DFT results

- orthorhombic Au3Li3GeSb2 (space group Imm2): r2SCAN, for the best-conducting or the mean polarisation lowest plasmon resonance energy (max-conductivity or avg. polarization) 2.85 eV
- Ag3NbTe4 (space group P-43m): r2SCAN+rVV10 (remark: without LO-TO splitting) ω_max(Γ) 234 1/cm
- monoclinic W2TaKO9 (space group Cm): r²SCAN volumetric mass density 6.90 g cm⁻³, ΔE vs. competing phases 44 meV per atom, cohesive energy per atom 6.40 eV atom⁻¹
- orthorhombic SiSeS (space group I2_12_12_1): r²SCAN clamped-ion dielectric permittivity ε(∞) 5.30, frequency of the lowest Γ-point optical mode 73 1/cm, top of the phonon spectrum at Γ with the LO–TO correction applied 547 1/cm, mean wavenumber of the polar vibrational modes 214 1/cm
- trigonal SnLaSbO6 (space group P312): HSE volume per atom 14.2 Å³ per atom
- ZrZnGa (space group Cmmm): r²SCAN formation energy -0.49 eV atom⁻¹
- Li5I2Br3 (space group C2/m): r2SCAN+D4 volumetric mass density 3.82 g cm⁻³, ΔE vs. competing phases 22 meV per atom
- triclinic CaZnSe4C4N4 (space group P-1): r²SCAN volumetric mass density 2.90 g cm⁻³, ΔE vs. competing phases 360 meV per atom, cohesive energy per atom 4.62 eV atom⁻¹
- Cs2RbAg3As2 (space group R-3m): r2SCAN+rVV10 volumetric mass density 5.42 g cm⁻³, ΔE vs. competing phases 34 meV per atom, cohesive energy per atom 2.66 eV atom⁻¹
- rhombohedral CaTl2O2 (space group R-3m): HSE volume per atom 20.1 Å³ per atom
- rhombohedral Al2MgTe4 (space group R-3m), carriers: electrons: a calculation of masses (PBEsol's bands fitted to HSE06's, with spin-orbit coupling) min[E_CB2(k) − E_CB1(k)] for k near the CBM (HSE06) 0.19 eV
- Zr5GaSn3 (space group P63/mcm): GGA-PBEsol direction-averaged CLTE (PBEsol, full QHA, T = 300 K) 9.1 10⁻⁶/K, degree of compensation of positive thermal expansion by NTE modes at T = 300 K, calculated with PBEsol 0.0 %, mismatch between the PBEsol mean linear thermal expansion coefficient over 300–1000 K and 8 × 10⁻⁶ K⁻¹ 1.1 10⁻⁶/K